{"compound": "non-crystalline InGaZnO4", "system": "O atom (neighbours Ga at 1.82 Å (which has 5 O), In at 2.03 Å (6 O), Zn at 2.25 Å (5 O)), quenched sample no. 5, free of defects, convolved with a 1 eV broadening function, energies calibrated on the observed peak of ZnO", "method": "LAK with a full core hole on r2SCAN geometries", "remark": "such values missed their lab check; a learned potential made the glass", "O K-edge absorption onset at a cross section of 0.25 Mb [eV]": 531.41, "intensity-weighted mean energy of the O K-edge absorption (528–548 eV) [eV]": 538.52, "E_peak (O K-edge XAS, peak 1 of 2) [eV]": 534.0, "hν at the 2nd of 2 O K-edge absorption maxima [eV]": 539.0}
{"compound": "a-SiO2 surface at a coverage of 4.1 OH/nm²", "system": "band of the bend of OH bonded to Si (mixed with the Si-O stretch of OH bonded to Si; motion of the slab's own bonds; the higher in wavenumber of 2 such; 2 modes per cell) at the reacting site before the step O-H* + O-SiCl3* → (O)2SiCl2* + HCl (earlier: SiCl4 binds at O-H and loses Cl as HCl), slab model with a cell area of 1.5 nm²", "method": "r2SCAN+rVV10", "remark": "such values missed their lab check in r2SCAN+rVV10; one small patch, and a learned potential made the glass", "minimum harmonic wavenumber among the band's modes [1/cm]": 1035, "harmonic wavenumber of the highest mode in the band [1/cm]": 1065}